Calculated properties

At the HSE06 hybrid DFT level, Mn on Ga's site next to a vacancy of N in wurtzite GaN (P63mc) (charge +2, spin 3/2, about Cs symmetry, nucleus: Ga with 3 N at 1.89 Å, 3.45 Å from the atom with the most spin) (remark: may be spin-contaminated) shows an e²qQ/h for ⁶⁹Ga of 88.6 MHz, an asymmetry parameter of the electric-field-gradient (EFG) tensor of 0.02, a spin density integrated over the atom's Voronoi cell of -0.135 electrons, a s contribution to the site's PAW-sphere spin magnetisation of -0.001 electrons, a local p-channel spin population (PAW-sphere projection) of -0.032 electrons and an integrated d spin density inside the atomic PAW sphere of -0.007 electrons.